Formula  Space group  System  Method  Remark  Work function [eV]
(110)-oriented PdCrO4 surface  I41md  6.7 Å slab  PBEsol  -  6.2
(11-20)-oriented In5AsSb4 surface  R-3m  8.4 Å slab  HSE06  -  4.7
(11-20)-oriented In4GaTe3Se2 surface  R-3m  6.3 Å slab  HSE06  -  4.6
TaWS3Se  -  chlorine on the sulfur site (Cl_S) (site 1 of 3) in a sheet, site fraction 1/18  PBEsol  doubtful  5.5
(100)-oriented HfZrTa2Si2 surface  I4mm  5.7 Å slab  r2SCAN  -  4.0
Mg4La2PtAg  Amm2  (110) surface, 5.8 Å film  r2SCAN  -  3.4
SrAu2Al2  I4/mmm  (100) surface, 4.3 Å film  v2-sregTM  -  3.6
Mg4La2PtPd  Amm2  (010) surface, 6.4 Å film  HSE06  -  3.2
Au3Ag4  -  (001) slab, thickness ~12 Å, Pd replacing the outermost Ag atoms  PBEsol  -  5.0
Y3PtZn3Si2  P-62m  (10-10) surface, 5.9 Å film  PBEsol  -  3.2
(110)-oriented Zr5Rh4Cu surface  P4/mmm  4.6 Å slab  AM05  -  3.1
(100)-oriented Ta4Nb5 surface  I4/mmm  9.8 Å slab  r2SCAN  -  3.6